Simulation summary

Ti3GeN2 in R3m was studied in r2SCAN, where its volume equals 11.6 Å³ per atom.
Within r2SCAN+rVV10, Sb(SO4)Cl in P-1 is found to have a density of 3.41 g/cm³ and a cohesive energy of 4.00 eV/atom.